Calculated properties

formula  symmetry  system  method  result
Mn2Co3Al  Cmmm  -  PBEsol+DMFT  largest lasting moment of a d shell in the paramagnet 3.228 μB; largest instantaneous moment of a d shell 3.457 μB
Hf1 Si1 Ti1  P4/nmm  -  PBEsol+DMFT  largest lasting moment of a d shell in the paramagnet 0.268 μB; largest instantaneous moment of a d shell 1.653 μB; mass enhancement of the quasiparticles 1.223
Al2 Cu1 Rh1  Fm-3m  -  PBEsol+DMFT  largest lasting moment of a d shell in the paramagnet 0.043 μB; largest instantaneous moment of a d shell 1.067 μB; mass enhancement of the quasiparticles 1.035
Mn5 Pb1  Cmmm  -  PBEsol+DMFT  largest lasting moment of a d shell in the paramagnet 3.133 μB; largest instantaneous moment of a d shell 3.363 μB
Cr1 Si1 Te3  R-3  -  PBEsol+DMFT  largest lasting moment of a d shell in the paramagnet 3.450 μB; largest instantaneous moment of a d shell 3.644 μB
HfAl2Mn3  P4/mmm  -  PBEsol+DMFT  largest lasting moment of a d shell in the paramagnet 2.835 μB; largest instantaneous moment of a d shell 3.144 μB
P2 Ti1 Y1  R-3m  -  PBEsol+DMFT  largest lasting moment of a d shell in the paramagnet 0.172 μB; largest instantaneous moment of a d shell 1.566 μB; mass enhancement of the quasiparticles 1.171
Cu1 Mn2 Y1  R3m  -  PBEsol+DMFT  largest lasting moment of a d shell in the paramagnet 0.364 μB; largest instantaneous moment of a d shell 2.112 μB; mass enhancement of the quasiparticles 1.433
Cu1 Mg1 O2  Cmme  -  PBEsol+DMFT  largest lasting moment of a d shell in the paramagnet 0.869 μB; largest instantaneous moment of a d shell 0.939 μB
BaCaNb2B8  Immm  -  PBEsol+DMFT  largest lasting moment of a d shell in the paramagnet 0.000 μB; largest instantaneous moment of a d shell 1.667 μB; mass enhancement of the quasiparticles 1.024
O4 Sr3 V1  P2/c  -  PBEsol+DMFT  largest lasting moment of a d shell in the paramagnet 2.953 μB; largest instantaneous moment of a d shell 3.015 μB
Co4 Pt5  I4/mmm  -  PBEsol+DMFT  largest lasting moment of a d shell in the paramagnet 1.234 μB; largest instantaneous moment of a d shell 1.786 μB; mass enhancement of the quasiparticles 2.510
Co4 Ga3 Mn1  R-3m  (0001) in-plane biaxial strain of -2.4%  PBEsol+DMFT  largest lasting moment of a d shell in the paramagnet 3.320 μB; largest instantaneous moment of a d shell 3.521 μB
Al6 Hf1 Ru3 Ti2  Imm2  -  PBEsol+DMFT  largest lasting moment of a d shell in the paramagnet 0.012 μB; largest instantaneous moment of a d shell 1.611 μB
Cd1 Co2 Sc1  C2/m  -  PBEsol+DMFT  largest lasting moment of a d shell in the paramagnet 0.434 μB; largest instantaneous moment of a d shell 1.425 μB; mass enhancement of the quasiparticles 1.784
Ga1 Mn2 W1  P4/mmm  -  PBEsol+DMFT  largest lasting moment of a d shell in the paramagnet 0.506 μB; largest instantaneous moment of a d shell 1.982 μB; mass enhancement of the quasiparticles 1.580